DFT results

Within DFT-HSE06, vanadium in an interstitial position in diamond-cubic germanium [Fd-3m, no. 227] (at the measured lattice, charge +1, spin 2, about Td symmetry, nucleus: Ge with 4 Ge at 2.43 to 2.45 Å, 5.01 Å from the atom with the most spin, mean of 4 alike) (remark: a mean over unlike nuclei or directions; the isotropic part lacks core polarization) is found to have a principal HFCC A(⁷³Ge), smallest in magnitude of -3.67 MHz, a germanium-73 hyperfine tensor eigenvalue with the middle absolute value of -3.67 MHz and a largest-magnitude principal value of the ⁷³Ge hyperfine tensor of -3.68 MHz.